Calculated properties

DFT-PBE gives PbSi₂N₄ [I-42d, #122] (on the lattice of GeSi2N4) a theoretical direct gap Eg,dir of 1.787 eV.

GFN1-xTB (tight binding) predicts that Mo₂S₃Se [P3m1, #156] (-1% uniaxial strain along [0001]) (remark: doubtful: it relaxed to a cell whose proportions differ from the given one's by over 8%) has a theoretical direct gap Eg,dir of 0.933 eV.

DFT-PBE gives SrBaHf2O6 [P4/mmm] (on the lattice of SrPbHf2O6) a theoretical direct gap Eg,dir of 4.108 eV.

GW (G0W0 from PBE) gives zinc-blende InP [F-43m, #216] a theoretical direct gap Eg,dir of 1.374 eV. Experimentally, it has a band gap of 1.35 eV (cubic (-43m)).

HSE06@PBE predicts that Mg3Zn3Al4N8 [C2] (-1.5% uniaxial strain along [010]) has a theoretical direct gap Eg,dir of 3.496 eV.

DFT-HSE06 predicts that a two-dimensional (2D) nanosheet of Sn₂Se₃Te (remark: doubtful: the step to a band edge, which was taken from another method's bands, may not hold here) has a theoretical direct gap Eg,dir of 0.569 eV.

DFT-HSE06 predicts that anatase TiO2 [I41/amd] has a theoretical direct gap Eg,dir of 3.825 eV. Measurements on it find a smallest direct gap of 3.5 eV (anatase).

rev-vdW-DF2 gives Bi₂Se₃ [Pnma, #62] a theoretical direct gap Eg,dir of 0.875 eV. In the lab, Bi2Se3 (tetradymite, R-3m) shows a band gap of 0.27 eV (298 K).